r2SCAN meta-GGA run on AlCuSSe (#24) finished: mean atomic volume = 19.9 Å3/atom
r2SCAN meta-GGA run on B5N3PAs (#44), at 8 GPa finished: mean atomic volume = 8.1 Å3/atom
r2SCAN meta-GGA run on Ga2Ag2SSe3 (#5) finished: mean atomic volume = 23.9 Å3/atom
DFT (PBEsol) run on Zr6NiIn2 (P-62m) finished: mean atomic volume = 20.9 Å3/atom